* PdBaO₃ (#186): BLYP volume per atom 16.5 Å3/atom
* CuNa₂AsS₄ (#121): HSE06 hybrid DFT theoretical VBM–CBM gap 2.08 eV
* Al₃P₂As (#119): Hartree-Fock (remark: without LO-TO splitting) highest-frequency Γ mode without LO–TO splitting 482 cm-1
* TaNb₂ (#12): MACE-MPA-0 (machine-learned potential) lowest optical-branch frequency at the BZ center (negative for an imaginary mode) 138.7 cm-1
* orthorhombic GeS, shear strain of +1.5% between the [010] and [100] directions: rVV10 strain energy per atom 0.242 meV/atom, stress in shear 0.243 GPa
* Sn₂Si₂CGe₃ (#38): HSE06 hybrid DFT heat of formation 0.42 eV/atom
* ZrNbGe2Sb2 (P4mm), -3% biaxial strain in the (001) plane, other dimensions held: MACE-MPA-0 (machine-learned potential) (remark: without LO-TO splitting) highest-frequency Γ mode without LO–TO splitting 275 cm-1
* GaZn₂Ca₃ (#123), +1% (100) biaxial strain: r²SCAN+SOC volume per atom 24.6 Å3/atom
* ZnLaPO (#166), uniaxially strained by -4.5% along [112̄0]: DFT (PBEsol) volume per atom 17.6 Å3/atom
* In₃PtCe (#107): HSEsol DOS within ~0.4 eV of E_F 0.342 states/eV per atom, spin polarization ratio near the Fermi energy -0.33 %, largest single-site spin moment (m_max) 1.008 μ_B
* NaKAsH (#156): AK13 theoretical VBM–CBM gap 3.17 eV
* GaPtHf (#187): DFT (PBEsol) volume per atom 16.4 Å3/atom